| formula | functional | result |
|---|---|---|
| TaS2(0001) [P63/mmc]/ZnGa2O4(111) [Fd-3m] | r²SCAN+rVV10 | minimum interfacial distance 2.21 Å; interface dipole potential 0.665 eV |
| LuRh2(100) [Fd-3m]/Ca3Ti2O7(100) [Cmc21] | r²SCAN+rVV10 | minimum interfacial distance 2.06 Å; interface dipole potential 1.62 eV |
| Ta(100) [Im-3m]/MgCO3(10-14) [R-3c] | r²SCAN+rVV10 | minimum interfacial distance 2.23 Å; interface dipole potential 1.00 eV |
| ZrB2(10-11) [P6/mmm]/InGaP2(112) [P-4m2] [zincblende (110)] | r²SCAN+rVV10 | minimum interfacial distance 1.95 Å; interface dipole potential -0.319 eV |
| V3Sb(110) [Pm-3n]/ScAlO3(100) [Pnma] | r²SCAN+rVV10 | minimum interfacial distance 1.89 Å; interface dipole potential 0.263 eV |
| PrMg(110) [Pm-3m]/KNbO3(010) [Amm2] | r²SCAN+rVV10 | minimum interfacial distance 2.09 Å; interface dipole potential -0.636 eV |
| Ir2Si(001) [Pnma]/NbAs2(001) [C2/m] | r²SCAN+rVV10 | minimum interfacial distance 2.41 Å; CPD 1.03 eV |
| Im-3m Mo(110) on Pnma YScO3(100) | r²SCAN+rVV10 | minimum interfacial distance 2.22 Å; interface dipole potential 1.96 eV |
| NbN(10-12) [P-6m2]/LaN(100) [Fm-3m] | r²SCAN+rVV10 | minimum interfacial distance 1.96 Å; interface dipole potential 1.85 eV |
| Sn(110) [I41/amd]/Y2SiO5(11-1) [C2/c], fit 2 | r²SCAN+rVV10 | minimum interfacial distance 2.13 Å; interface dipole potential 1.36 eV |
| TiSi2(111) [Fddd]/Bi2Se3O10(110) [C2/c] | r²SCAN+rVV10 | minimum interfacial distance 1.63 Å; interface dipole potential -0.0537 eV |
| Ta3Al2C(100) [P4132]/Hf2N2S(01-11) [P-3m1] | r²SCAN+rVV10 | minimum interfacial distance 1.97 Å; interface dipole potential 0.0331 eV |
| Al(110) [Fm-3m]/SrAu2O4(110) [I41/a] | r²SCAN+rVV10 | minimum interfacial distance 1.75 Å; interface dipole potential -0.695 eV |
| ZrB12(111) [Fm-3m]/Ba2PCl(0001) [R-3m] | r²SCAN+rVV10 | minimum interfacial distance 1.89 Å; interface dipole potential 1.75 eV |
| ZrB2(10-11) [P6/mmm]/Th3P4(110) [I-43d] | r²SCAN+rVV10 | minimum interfacial distance 1.91 Å; interface dipole potential -0.131 eV |
| Pt2Si(100) [I4/mmm]/Ba3P4(110) [Fdd2] | r²SCAN+rVV10 | minimum interfacial distance 2.36 Å |
| Ag(110) [Fm-3m]/Lu2O3(110) [Ia-3] | r²SCAN+rVV10 | minimum interfacial distance 2.34 Å; interface dipole potential 1.35 eV |
| SmRh(110) [Pm-3m]/InAs(110) [F-43m] | r²SCAN+rVV10 | minimum interfacial distance 2.54 Å; interface dipole potential -0.806 eV |
| Ti4O5(001) [I4/m]/SiO2(001) [I-42d] | r²SCAN+rVV10 | minimum interfacial distance 1.87 Å; interface dipole potential -6.10 eV |
| CuAu3(111) [Pm-3m]/SiO2(101) [P41212] | r²SCAN+rVV10 | minimum interfacial distance 1.93 Å; interface dipole potential -2.44 eV |
| ZrTe2(0001) [P-3m1]/PbTiO3(100) [P4mm] | r²SCAN+rVV10 | minimum interfacial distance 3.18 Å; interface dipole potential -0.101 eV |
| Sn(110) [I41/amd]/MnPd(001) [P4/mmm], fit 2 | r²SCAN+rVV10 | minimum interfacial distance 2.78 Å |
| Al(111) [Fm-3m]/K2SO4(001) [Pnma] | r²SCAN+rVV10 | minimum interfacial distance 1.99 Å; interface dipole potential 2.57 eV |
| Fd-3m Fe3O4(110) on P42/mnm MnF2(100) | r²SCAN+rVV10 | minimum interfacial distance 1.97 Å; interface dipole potential -0.0885 eV |